[binary-encounter-Bethe (BEB) theory on Hartree-Fock orbitals with an ωB97M-V threshold] gaseous V(OH)3, name: trihydroxovanadium (remark: not checked against measurements; Hartree-Fock's electronic state may differ from DFT's): maximum total ionisation cross section by electron impact = 8.59 Å², energy of the electron-impact ionisation cross-section maximum = 98 eV
[binary-encounter-Bethe (BEB) theory on Hartree-Fock orbitals with an ωB97M-V threshold] gaseous SnMe3(vinyl), name: trimethyl(vinyl)tin (remark: not checked against measurements): maximum total ionisation cross section by electron impact = 17.7 Å², energy of the electron-impact ionisation cross-section maximum = 69 eV
[binary-encounter-Bethe (BEB) theory on Hartree-Fock orbitals with an ωB97M-V threshold] gaseous Mo(cod)(CO)3, name: tricarbonyl(1,5-cyclooctadiene)molybdenum (remark: not checked against measurements; Hartree-Fock's electronic state may differ from DFT's): maximum total ionisation cross section by electron impact = 31.9 Å², energy of the electron-impact ionisation cross-section maximum = 80 eV
[binary-encounter-Bethe (BEB) theory on Hartree-Fock orbitals with an ωB97M-V threshold] gaseous Mo(PhEt)(CO), name: carbonyl(ethylbenzene)molybdenum (remark: not checked against measurements; Hartree-Fock's electronic state may differ from DFT's): maximum total ionisation cross section by electron impact = 27.7 Å², energy of the electron-impact ionisation cross-section maximum = 72 eV